DFT results

r²SCAN+rVV10 predicts that KLi2Bi3Se6 (#12) has a band centre from the valence band top (filled shells, Se 4p) of -1.83 eV.

DFT-r2SCAN predicts that CaAcReO6 (#149) has a volume of 15.3 Å³/atom.